r²SCAN with semicore states run on InGaZnO4 in the amorphous state, Ga atom (bonded to 4 O at 1.79 to 1.89 Å), quenched sample no. 1, free of defects (remark: such values missed their lab check; a learned potential made the glass) finished: ⁷¹Ga NMR quadrupolar coupling parameter C_Q = 17.6 MHz